Calculated properties

Compound; System; Functional; Remark; Effective polar optical phonon frequency [1/cm]
t-HfO₂ (space group P42/nmc) with 3.12% Mg on cation sites, 1.56% compensating V_O and 3.12% uncompensated V_O, each per O site; cell and ions relaxed to zero stress, single Hf₃₁MgO₆₁ SQS cell; r2SCAN+rVV10; "the tetragonal cell is distorted, and is tetragonal only on average; the cell is held, and may deform if free; the atoms moved further after the cell was relaxed, which leaves some stress"; 225
cation–anion co-doped tetragonal Hf₀.₅Zr₀.₅O₂ (P42/nmc) with Y on 12.5% of cation sites and F on 6.25% of anion sites; cell and ions relaxed to zero stress, single Hf₁₄Zr₁₄Y₄O₆₀F₄ SQS cell; r2SCAN+rVV10; "the tetragonal cell is distorted, and is tetragonal only on average; the cell is held, and may deform if free"; 200